Calculated properties

* NaCl-type YS: r²SCAN electrical resistivity at 300 K 25.6 μΩ cm